[PBEsol] Mo2NbN3 [P-3m1]: calculated density = 8.987 g/cc, mean nearest-neighbor separation = 2.146 Å, unit-cell edge length a = 3.087 Å, c-axis length = 7.319 Å, mean distance between the molybdenum site and the 6 closest atoms = 2.161 Å
[MACE-MPA-0 (machine-learned potential)] tetragonal CuCo7 [P4/mmm, #123], biaxial ε_∥ = -1.5%, (001) plane: volume per atom = 10.9 Å³ per atom
[LAK] trigonal Ag3In [P-3m1, #164], biaxial ε_∥ = -1.2%, (0001) plane (remark: doubtful): Fermi velocity averaged over the Fermi surface = 12.23 10⁵ m/s
[AM05] orthorhombic ordered Sn0.5Ge0.5O2 [Cmmm, #65] (remark: without LO-TO splitting): highest-frequency Γ mode without LO–TO splitting = 757 cm^-1